DFT results

Crystal & Symmetry & Method & Remark & Result \\
\hline
RbPd2Ge2 & I4/mmm & r²SCAN+rVV10 & - & weighted surface energy of the Wulff shape 0.67 J/m²; dominant facet family's share of the equilibrium crystal shape (ECS) area 30 %; Wulff shape flatness 1.67; elongation of the equilibrium morphology 1; sphericity (Wulff construction) 0.91; 5 nm particle formation energy -0.215 eV atom⁻¹ \\
BaTi3SbAs3 & Fmmm & r²SCAN+rVV10 & - & weighted surface energy of the Wulff shape 0.70 J/m²; dominant facet family's share of the equilibrium crystal shape (ECS) area 62 %; Wulff shape flatness 3.15; elongation of the equilibrium morphology 1.01; sphericity (Wulff construction) 0.73; 5 nm particle formation energy -0.876 eV atom⁻¹ \\
Fe2TcIn & I4/mmm & DFT (r2SCAN) & - & weighted surface energy of the Wulff shape 1.42 J/m²; dominant facet family's share of the equilibrium crystal shape (ECS) area 47 %; Wulff shape flatness 1.79; elongation of the equilibrium morphology 1; sphericity (Wulff construction) 0.85; 5 nm particle formation energy 0.218 eV atom⁻¹ \\
HfRu$_3$ & Cmcm, #63 & DFT (r2SCAN) & - & weighted surface energy of the Wulff shape 2.12 J/m²; Wulff shape flatness 1.23; elongation of the equilibrium morphology 1.02; sphericity (Wulff construction) 0.94; 5 nm particle formation energy 0.190 eV atom⁻¹ \\
V$_5$W$_4$S & Cmcm, #63 & DFT (r2SCAN) & - & weighted surface energy of the Wulff shape 2.16 J/m²; dominant facet family's share of the equilibrium crystal shape (ECS) area 49 %; Wulff shape flatness 1.96; elongation of the equilibrium morphology 1.04; sphericity (Wulff construction) 0.83; 5 nm particle formation energy -0.009 eV atom⁻¹ \\
NaZr$_4$Al$_3$C$_5$Bi$_2$ & P-6m2, #187 & DFT (r2SCAN) & - & weighted surface energy of the Wulff shape 0.64 J/m²; dominant facet family's share of the equilibrium crystal shape (ECS) area 70 %; Wulff shape flatness 4.32; elongation of the equilibrium morphology 1; sphericity (Wulff construction) 0.64; 5 nm particle formation energy -0.486 eV atom⁻¹ \\
LiRu9 & P-3m1 & DFT (r2SCAN) & - & weighted surface energy of the Wulff shape 1.38 J/m²; dominant facet family's share of the equilibrium crystal shape (ECS) area 67 %; Wulff shape flatness 3.81; elongation of the equilibrium morphology 1; sphericity (Wulff construction) 0.67; 5 nm particle formation energy 0.245 eV atom⁻¹ \\
Ti$_6$C$_5$Sb & P6$_3$/mmc, #194 & DFT (r2SCAN) & - & weighted surface energy of the Wulff shape 1.52 J/m²; dominant facet family's share of the equilibrium crystal shape (ECS) area 54 %; Wulff shape flatness 2.63; elongation of the equilibrium morphology 1; sphericity (Wulff construction) 0.78; 5 nm particle formation energy -0.738 eV atom⁻¹ \\
KCoO$_2$ & P4/nmm, #129 & DFT (r2SCAN) & - & weighted surface energy of the Wulff shape 0.41 J/m²; dominant facet family's share of the equilibrium crystal shape (ECS) area 55 %; Wulff shape flatness 2.73; elongation of the equilibrium morphology 1; sphericity (Wulff construction) 0.77; 5 nm particle formation energy -1.405 eV atom⁻¹ \\
Fe$_4$GaSb & P-62m, #189 & DFT (r2SCAN) & - & weighted surface energy of the Wulff shape 1.04 J/m²; dominant facet family's share of the equilibrium crystal shape (ECS) area 60 %; Wulff shape flatness 1; elongation of the equilibrium morphology 1.49; sphericity (Wulff construction) 0.92; 5 nm particle formation energy 0.213 eV atom⁻¹ \\
In$_{13}$N$_8$ & R3m, #160 & r²SCAN+rVV10 & - & weighted surface energy of the Wulff shape 0.77 J/m²; dominant facet family's share of the equilibrium crystal shape (ECS) area 57 %; Wulff shape flatness 2.49; elongation of the equilibrium morphology 1; 5 nm particle formation energy 0.057 eV atom⁻¹ \\
Fe$_4$CoAs$_4$ & I4/m, #87 & DFT (r2SCAN) & - & weighted surface energy of the Wulff shape 0.56 J/m²; Wulff shape flatness 1; elongation of the equilibrium morphology 2.35 \\
CsNb$_{18}$C$_9$O$_6$ & P-31m, #162 & DFT (r2SCAN) & - & weighted surface energy of the Wulff shape 0.67 J/m²; dominant facet family's share of the equilibrium crystal shape (ECS) area 76 %; Wulff shape flatness 6.45; elongation of the equilibrium morphology 1; sphericity (Wulff construction) 0.54; 5 nm particle formation energy -1.075 eV atom⁻¹ \\
YGeTe & P4/nmm, #129 & DFT (r2SCAN) & with most of the surface rearranged & weighted surface energy of the Wulff shape 0.30 J/m²; dominant facet family's share of the equilibrium crystal shape (ECS) area 37 %; Wulff shape flatness 1.43; elongation of the equilibrium morphology 1; sphericity (Wulff construction) 0.91; 5 nm particle formation energy -0.958 eV atom⁻¹ \\
Cr2ZrTe4 & P21/m & r²SCAN+rVV10 & - & weighted surface energy of the Wulff shape 0.56 J/m²; dominant facet family's share of the equilibrium crystal shape (ECS) area 32 %; Wulff shape flatness 1.36; elongation of the equilibrium morphology 1.13; sphericity (Wulff construction) 0.88; 5 nm particle formation energy -0.548 eV atom⁻¹ \\
La3AsTe3 & P213 & r²SCAN+rVV10 & - & weighted surface energy of the Wulff shape 0.79 J/m²; Wulff shape flatness 1; elongation of the equilibrium morphology 1; sphericity (Wulff construction) 0.98; 5 nm particle formation energy -1.666 eV atom⁻¹ \\